DFT results

TiC [Fm-3m], He bound to the C vacancy, 6 Ti and 12 C around the helium atom by r²SCAN → closest He-Ti contact 2.35 Å, closest He-C contact 3.04 Å, He–vacancy distance (vacancy on the nearest ideal C site) 0.00 Å